First-principles data

surface reaction SiH₂OC(CH₃)(CHC(CH₃)(O))_ads → acac_ads + SiH₂_ads on Mo(111), acac: acetylacetonate; optB88-vdW//rev-vdW-DF2 (remark: the same calculation in rev-vdW-DF2 missed its lab check; the barrier may be too low, as DFT didn't follow the whole path); E_a from the adsorbed reactant 0.44 eV